## wurtzite gallium mononitride, complex of arsenic on the nitrogen site and manganese on the gallium site, charge +1, spin 3/2, about Cs symmetry, nucleus: Ga with 4 N at 1.94 to 1.99 Å, 3.19 Å from the atom with the most spin, mean of 2 alike
HSE06 hybrid DFT results
quadrupole coupling eQVzz/h of ⁶⁹Ga: 11.7 MHz
field-gradient asymmetry η: 0.39
net spin on the atom (in its Voronoi cell): 0.003 electrons
net s spin on the atom (in its PAW sphere): 0.002 electrons
net p spin on the atom (in its PAW sphere): 0.001 electrons

## beta-gallia, manganese on the gallium site, charge -1, spin 5/2, on the Ga site with 6 O at a mean 2.00 Å, about Cs symmetry, nucleus: Ga with 6 O at 1.89 to 2.10 Å, 3.05 Å from the atom with the most spin, mean of 2 alike
DD-PBE0 on HSE06 geometries results
quadrupole coupling eQVzz/h of ⁶⁹Ga: -7.29 MHz
net spin on the atom (in its Voronoi cell): 0.002 electrons